DFT results

A surface Sb atom (bonded to 3 Ga; level with the surface's top heavy atom; one of 6 alike) of GaSb(110) (clean surface) was studied in PBEsol ΔSCF on r²SCAN+rVV10 geometries (remark: the substrate's Sb line converged slowly; less sure, as electrons probably drifted into a level that the hole pulls down), where its Sb 3d5/2 core-level shift with respect to the substrate line equals -0.27 eV.

Within PBEsol ΔSCF on r²SCAN+rVV10 geometries, a Sb atom (bonded to 3 N) of gaseous tris(dimethylamido)antimony (Sb(NMe2)3) (free molecule) (remark: its lab check passed, but lacked some of these elements) is found to have a Sb 3d5/2 core-level shift with respect to Sb bound to 3 H atoms in gaseous SbH3 of -0.88 eV.

Within r²SCAN ΔSCF on r²SCAN+rVV10 geometries, a Sb atom (bonded to 3 C) of gaseous trimethylantimony (SbMe3) (free molecule) (remark: its lab check passed, but lacked some of these elements) is found to have a Sb 3d5/2 core-level shift with respect to Sb bound to 3 H atoms in gaseous SbH3 of -1.17 eV, an initial-state Sb 3d5/2 chemical shift referenced to Sb bonded to 3 H atoms in the free SbH3 molecule of -0.68 eV and a final-state contribution to the Sb 3d5/2 core-level shift relative to Sb bonded to 3 H in gas-phase SbH3 of -0.49 eV.

A Sb atom (bonded to 3 I) of gaseous antimony triiodide (SbI3) (isolated molecule) was studied in RPBE ΔSCF on r²SCAN+rVV10 geometries (remark: its lab check passed, but lacked some of these elements), where its Sb 3d5/2 core-level shift with respect to Sb bound to 3 H atoms in gaseous SbH3 equals 0.89 eV.